We ran GGA-PBEsol on a neutral antimony-site vacancy in Pd3S2Sb2 [No. 199] (28 atoms/cell) and found that its density of states within about 0.4 eV of the Fermi level is 0.331 states/eV per atom.

We ran r2SCAN meta-GGA on an iodine-on-selenium substitution (site 1 of 3) in As3La8Se5 [No. 166] (1 out of 10) and found that its density of states within about 0.4 eV of the Fermi level is 0.489 states/eV per atom.

We ran AM05 on Al2Co4CrFe [No. 166] and found that its density of states within about 0.4 eV of the Fermi level is 0.735 states/eV per atom, its spin polarisation near the Fermi level is 55.62 % and its largest spin moment on one atom is 2.638 μB.

When NbSi4Ti [No. 12] is calculated with OFR2, the density of states within about 0.4 eV of the Fermi level is 0.411 states/eV per atom.

When neutral antisite silicon on the tin sublattice (site 4 of 5) in GeSi6Sn5 [No. 8] (36 atoms/cell) is calculated with AM05, the density of states within about 0.4 eV of the Fermi level is 0.110 states/eV per atom.

We ran r2SCAN meta-GGA on the neutral helium interstitial in Ge2PdSrZn [No. 119] (25 atoms/cell) and found that its density of states within about 0.4 eV of the Fermi level is 0.310 states/eV per atom.

We ran r2SCAN meta-GGA on a neutral gold-site vacancy in Au3Ga6Sr2 [No. 157] (33 atoms/cell) and found that its density of states within about 0.4 eV of the Fermi level is 0.392 states/eV per atom.

We ran DFT-LDA on a bismuth-on-tellurium substitution (3-fold site) in Cr4Te8V [No. 164] (1 out of 16) and found that its density of states within about 0.4 eV of the Fermi level is 0.711 states/eV per atom, its spin polarisation near the Fermi level is 55.26 % and its largest spin moment on one atom is 3.112 μB.

When Co2SiY5 [No. 69] is calculated with HSE06 hybrid DFT, the density of states within about 0.4 eV of the Fermi level is 0.665 states/eV per atom.

We ran TASK on neutral interstitial arsenic in AsCaNi2Si [No. 107] (25 atoms/cell) and found that its density of states within about 0.4 eV of the Fermi level is 0.410 states/eV per atom.

When a neutral B-on-Fe antisite (site 1 of 3) in Fe7B3 [P63mc] (40-atom cell) is calculated with HSEsol, the density of states within about 0.4 eV of the Fermi level is 0.271 states/eV per atom, the spin polarisation near the Fermi level is -29.06 %, the net spin moment of the cell is 66.85 μB and the largest spin moment on one atom is 2.867 μB.

We ran DFT-LDA on Al2Pd [No. 225] and found that its density of states within about 0.4 eV of the Fermi level is 0.390 states/eV per atom.

When a gallium-on-silicon substitution (5-fold site) in LaRhSi3 [No. 107] (16.7% Ga doping) is calculated with LAK, the density of states within about 0.4 eV of the Fermi level is 0.299 states/eV per atom.

We ran r2SCAN+SOC on Al5N4As [Cm] and found that its density of states within about 0.4 eV of the Fermi level is 0.089 states/eV per atom.

We ran r2SCAN+SOC on AlBa3O9Sn2 [No. 164] and found that its density of states within about 0.4 eV of the Fermi level is 0.595 states/eV per atom.

When IrNi5Rh2 [No. 139] is calculated with GGA-PBEsol, the density of states within about 0.4 eV of the Fermi level is 1.650 states/eV per atom, the spin polarisation near the Fermi level is -17.78 % and the largest spin moment on one atom is 0.749 μB.

We ran DFT-LDA on GeInRh8Sc4Zn2 [No. 12] and found that its density of states within about 0.4 eV of the Fermi level is 0.273 states/eV per atom.

When Ca2Ge4PdPt3 [No. 115] is calculated with HSE03, the density of states within about 0.4 eV of the Fermi level is 0.378 states/eV per atom.

When neutral interstitial silver in Ag6AuPd [No. 187] (24 atoms/cell) is calculated with AM05, the density of states within about 0.4 eV of the Fermi level is 0.274 states/eV per atom.

We ran WC on AuCuSi [No. 216] (remark: doubtful) and found that its density of states within about 0.4 eV of the Fermi level is 0.390 states/eV per atom.

We ran DFT-LDA on Y9Al3SO2 [P-3m1] and found that its density of states within about 0.4 eV of the Fermi level is 0.618 states/eV per atom.

When a tin-on-tantalum substitution in tantalum disilicide [No. 151] (1 out of 9) is calculated with HISS+SOC, the density of states within about 0.4 eV of the Fermi level is 0.243 states/eV per atom.

When CaCoGe2Ni [No. 119] is calculated with r2SCAN meta-GGA, the density of states within about 0.4 eV of the Fermi level is 0.486 states/eV per atom, the spin polarisation near the Fermi level is 6.45 % and the largest spin moment on one atom is 1.083 μB.

When a magnesium-on-palladium substitution (4-fold site) in palladium silicide [No. 157] (1 out of 18) is calculated with r2SCAN+SOC, the density of states within about 0.4 eV of the Fermi level is 0.166 states/eV per atom.

When CrIr6Ti [No. 187] is calculated with HSEsol, the density of states within about 0.4 eV of the Fermi level is 0.378 states/eV per atom.

We ran HSE06 hybrid DFT on Zn substituting for Al (site 1 of 2) in Rh5InAl4 [P4/mmm] (1 in 16) and found that its density of states within about 0.4 eV of the Fermi level is 0.190 states/eV per atom.

When neutral antisite titanium on the gold sublattice in AuH3Ti3 [No. 223] (28 atoms/cell) is calculated with r2SCAN meta-GGA, the density of states within about 0.4 eV of the Fermi level is 0.466 states/eV per atom.

When a tungsten-on-chromium substitution in CrCu4Se4 [No. 121] (1 out of 4) is calculated with GGA-PBEsol, the density of states within about 0.4 eV of the Fermi level is 0.427 states/eV per atom, the spin polarisation near the Fermi level is 81.44 %, the net spin moment of the cell is 8 μB and the largest spin moment on one atom is 2.671 μB.

When a silicon-on-antimony substitution in LaNiSb [No. 194] (1 out of 8) is calculated with r2SCAN+SOC, the density of states within about 0.4 eV of the Fermi level is 0.552 states/eV per atom.

We ran r2SCAN meta-GGA on a hafnium-on-niobium substitution in CrN4NbTi2 [No. 10] (1 out of 4) and found that its density of states within about 0.4 eV of the Fermi level is 0.375 states/eV per atom, its spin polarisation near the Fermi level is 1.28 %, its net spin moment of the cell is 9.028 μB and its largest spin moment on one atom is 2.336 μB.

When Y5Zr3N8 [R-3m] is calculated with HSE06 hybrid DFT, the density of states within about 0.4 eV of the Fermi level is 0.184 states/eV per atom.

When AlAu2 [No. 36] is calculated with GGA-PBEsol, the density of states within about 0.4 eV of the Fermi level is 0.188 states/eV per atom.